Crystal & Symmetry & System & Method & Result & lab value \\
\hline
hexagonal Pd2Ge & #189 & (0001)-plane biaxial strain: -2% & r²SCAN & a 6.541 Å; c-axis length 3.629 Å; mass per unit volume 10.58 g/cc; average nearest-neighbour interatomic distance 2.500 Å; shortest center-to-vertex distance in the Pd coordination polyhedron 2.443 Å; maximum first-shell bond length around palladium 2.919 Å & unstrained Pd2Ge (Fe2P type, P-62m): a = 6.712, c = 3.408 Å, density = 10.69 g/cm³ (X-ray density) \\
Ge3Si & #115 & pressure: 4 GPa & r²SCAN & a 3.907 Å; c-axis length 5.514 Å; mass per unit volume 4.853 g/cc; average nearest-neighbour interatomic distance 2.382 Å; shortest center-to-vertex distance in the Ge coordination polyhedron 2.372 Å; maximum first-shell bond length around germanium 2.410 Å & - \\
MgCu2HfTe4 & #121 & - & r²SCAN & a 6.232 Å; c-axis length 12.31 Å; mass per unit volume 5.836 g/cc; average nearest-neighbour interatomic distance 2.650 Å; mean separation ⟨d⟩ between copper and its 4 closest neighbors 2.610 Å & - \\
Ti2PtNiCu2Al2 & #115 & - & r²SCAN & a 4.222 Å; c-axis length 6.101 Å; mass per unit volume 8.100 g/cc; average nearest-neighbour interatomic distance 2.583 Å & - \\
Pd2AgSb & #225 & - & r²SCAN & a 6.496 Å; mass per unit volume 10.72 g/cc; average nearest-neighbour interatomic distance 2.813 Å & - \\
CdAlSbS & #160 & - & r²SCAN & a 4.287 Å; c-axis length 20.65 Å; mass per unit volume 4.445 g/cc; average nearest-neighbour interatomic distance 2.462 Å & - \\
Be4Se3S & #38 & - & r²SCAN & a 3.615 Å; b lattice parameter 8.800 Å; c-axis length 8.672 Å; mass per unit volume 3.672 g/cc; average nearest-neighbour interatomic distance 2.170 Å & - \\
SnPb2O4 & #1 & (001)-plane biaxial strain: +3% & r²SCAN+rVV10 & a 5.214 Å; b lattice parameter 6.019 Å; c-axis length 8.160 Å; mass per unit volume 7.799 g/cc; average nearest-neighbour interatomic distance 2.113 Å; shortest center-to-vertex distance in the Pb coordination polyhedron 2.142 Å & - \\
LaGeN2F & #63 & - & HSE06 & a 3.710 Å; b lattice parameter 11.00 Å; c-axis length 7.745 Å; mass per unit volume 5.434 g/cc; average nearest-neighbour interatomic distance 2.036 Å; shortest center-to-vertex distance in the F coordination polyhedron 2.574 Å & - \\
CaBiS2Br & C2/m & +2% biaxial strain in the (010) plane & r²SCAN & a 13.70 Å; b lattice parameter 4.027 Å; c-axis length 10.33 Å; mass per unit volume 4.583 g/cc; average nearest-neighbour interatomic distance 2.718 Å; shortest center-to-vertex distance in the Br coordination polyhedron 2.866 Å & - \\
ScInN2 & #166 & - & r²SCAN & a 3.265 Å; c-axis length 15.69 Å; mass per unit volume 6.457 g/cc; average nearest-neighbour interatomic distance 2.278 Å; shortest center-to-vertex distance in the In coordination polyhedron 2.328 Å; maximum first-shell bond length around indium 2.328 Å & - \\
Zr2Nb2CN3 & #65 & - & r²SCAN & a 6.423 Å; b lattice parameter 9.074 Å; c-axis length 3.198 Å; mass per unit volume 7.525 g/cc; average nearest-neighbour interatomic distance 2.210 Å & - \\